4H-SiC, pair made of a silicon-site vacancy and substitutional boron on the silicon site, hh configuration (hexagonal Si site + hexagonal Si site), total magnetic moment 2 μB for q = -1 and 3 μB for q = -2, metastable configuration for q = -1
functional: HSE06
remark: may be a broken-symmetry spin state; the spin is unsure; the pair isn't bound at some charges; such barriers missed their lab check, and real ones can be far lower
classical electron capture barrier at charge -1 from the configuration coordinate diagram: 1.50 eV
Marcus activation energy for electron capture by the defect in charge state -1: 1.44 eV

sinoite (Si$_2$N$_2$O), oxygen-site vacancy, spin magnetic moments of 0 and 1 μB in charge states +2 and +1, respectively
functional: HSE06
remark: one charge is never the lowest (negative U); from an extrapolated curve; such barriers missed their lab check, and real ones can be far lower
classical electron capture barrier at charge +2 from the configuration coordinate diagram: 0.80 eV